Simulation summary

compound & system & method & result \\
\hline
transition state for acid hydrolysis of the Ge-Si bond of GeH3-SiH3 (a SiGe cluster model) by H3O⁺ in water & 3 further explicit waters, etchant at 1 mol/L, direct path with no adduct; at this point: Ge-O forms, Ge-Si breaks and 2 H transfers & B3LYP-D4/C-PCM & germanium–silicon separation along the bond to the leaving group 2.780 Å; modulus of the imaginary frequency ωi 1424 cm-1; length of the partially formed Ge-O bond 2.196 Å; bond angle between the attacking and departing groups 166 ° \\
the first transition state in the aqueous oxidation of the Ge-Si bond of Ge(SiH3)3-SiH3 (a cluster model of SiGe) by H2O2 with NH3 & 3 further explicit waters, etchant at 1 mol/L, its parts already together, multistep oxidation; at this point: Si-O forms & B3LYP-D4/C-PCM & germanium–silicon separation along the bond to the leaving group 2.389 Å; modulus of the imaginary frequency ωi 61 cm-1 \\